Calculated properties

hybrid DFT (HSE06) predicts that TaV in #129 has a formation energy of 0.03 eV/atom.
rVV10 predicts that Y₄Ge₂Br₃Cl in #8 has a formation energy of -1.66 eV/atom.